Simulation summary

* α-cristobalite SiO2(101) with 4.9 single silanols per nm², band of the symmetric N-C stretch of CH3 bonded to N (3 modes per cell) at the reacting site after the step O-H* + HfCp(NMe2)3 → O-Hf(NMe2)3* + CpH, 1.6 nm² cell: PBEsol (remark: not checked against measurements; the product may have lower forms) infrared intensity (per cell, field normal to the surface) 100 km/mol
* OH/H-terminated Si(100)-(2×1) (one of each per dimer, all OH on the same side of the dimer row), band of the C-H stretch of CH2 bonded to C and N (the lower in wavenumber of 2 such; one mode per cell) at the reacting site after the step O-H* + Hf(NEtMe)4 → O-Hf(NEtMe)3* + HNEtMe, 1.2 nm² surface cell: PBEsol (remark: not checked against measurements; the product may have lower forms) infrared intensity (per cell, field normal to the surface) 10 km/mol